## the reaction CH3CH2I* → CH2CH2I* + H* on Ru(0001) precovered with 4.9 C2H5 per nm², 1.02 nm² cell
RPBE//rev-vdW-DF2 results
remark: the layer has a lower arrangement that the search missed; the barrier may be too high, as the path starts above the reactants' lowest state; the search may have missed a lower arrangement of the layer; the reactant is unbound in this method, so this means little
E$_{a}$ from the adsorbed reactant: 1.56 eV

## the reaction SiBr2N(CH3)2* → N(CH3)2* + SiBr2* on Mo/Si-terminated tetragonal MoSi2(110)
optB88-vdW//rev-vdW-DF2 results
remark: the same calculation in rev-vdW-DF2 missed its lab check
E$_{a}$ from the adsorbed reactant: 0.93 eV

## reaction CoH(PF$_{3}$)$_{4}$* → CoH(PF$_{3}$)$_{3}$* + PF$_{3}$* on Co/Si-terminated CoSi(100) precovered with 5.1 CH$_{3}$ per nm², 1.56 nm² cell
r²SCAN+rVV10//rev-vdW-DF2 results
remark: the same calculation in rev-vdW-DF2 missed its lab check on clean surfaces' barriers; it may split as it lands; only an estimate, as no saddle converged; the slab's lower magnetic state isn't used
E$_{a}$ from the adsorbed reactant: 1.56 eV

## the reaction CH3OH* → CH3O* + H* on Rh(211) precovered with 5.6 Cl per nm², 1.07 nm² cell
RPBE//rev-vdW-DF2 results
E$_{a}$ from the adsorbed reactant: 1.11 eV
E$_{a}$ of the reverse step, with the products adsorbed apart as the reference: 0.71 eV
E$_{TS}$(covered) − E$_{TS}$(clean), both relative to the gas phase: 0.64 eV

## surface reaction (CH₃)₂NNH₂(ads) → CH₃N(CH₂)NH₂(ads) + H(ads) on Cp-covered Mo(110) (2.3 Cp nm⁻²), simulation cell of 1.75 nm² in the surface plane
RPBE//rev-vdW-DF2 results
remark: the reactant is unbound in this method, so this means little
E$_{a}$ from the adsorbed reactant: 0.69 eV

## hydrogen transfer from adsorbed CH$_{2}$CHCHC to the Si-terminated HfSi(210) surface (b < c < a setting) to form adsorbed CHCHCHC
RPBE//rev-vdW-DF2 results
E$_{a}$ from the adsorbed reactant: 1.19 eV

## surface reaction N(CH$_{3}$)$_{2}$_ads → CH$_{3}$NCH$_{2}$_ads + H_ads on CoSi$_{2}$(110), Co/Si termination
r²SCAN+rVV10//rev-vdW-DF2 results
remark: the same calculation in rev-vdW-DF2 missed its lab check
E$_{a}$ from the adsorbed reactant: 1.14 eV

## PH* → H* + P* on Pt(111)
optB88-vdW//rev-vdW-DF2 results
remark: the same calculation in rev-vdW-DF2 missed its lab check; the saddle is mainly another motion than the bond's breaking
E$_{a}$ from the adsorbed reactant: 0.52 eV

## acac ligand detachment from Ir(acac)3* to give Ir(acac)2* + acac* on Ir(111) with B preadsorbed at 23.0 × 10¹⁴ atoms/cm², 1.61 nm² cell, acac: acetylacetonate
r²SCAN+rVV10//rev-vdW-DF2 results
remark: the same calculation in rev-vdW-DF2 missed its lab check on clean surfaces' barriers; the layer has a lower arrangement that the search missed; the search may have missed a lower arrangement of the layer; the path may rise further; only an estimate, as no saddle converged
E$_{a}$ from the adsorbed reactant: 1.72 eV
TS energy vs. gas-phase reactant: -0.51 eV

## surface reaction CHC(O)CHCC_ads → CHCCHCC_ads + O_ads on RuAl(110), Al/Ru termination
RPBE//rev-vdW-DF2 results
E$_{a}$ from the adsorbed reactant: 0.70 eV

## reaction Zr(CH3O)(MeCp)(CH3)* → Zr(CH3O)(CH3)* + (MeCp)* on Si-terminated ZrSi2(021) (axes c < a < b)
RPBE//rev-vdW-DF2 results
E$_{a}$ from the adsorbed reactant: 1.73 eV

## bond scission in WF$_{6}$* giving WF$_{5}$* + F* on Si-terminated tetragonal WSi$_{2}$(112) after adsorption of an additional 14.5 Si atoms nm⁻², 1.24 nm² cell
r²SCAN+rVV10//rev-vdW-DF2 results
remark: the same calculation in rev-vdW-DF2 missed its lab check on clean surfaces' barriers; an adsorbed state may be short-lived; the search may have missed a lower arrangement of the layer; the saddle is mainly another motion than the bond's breaking; the top lies below the separated reactants or products
E$_{a}$ from the adsorbed reactant: -0.10 eV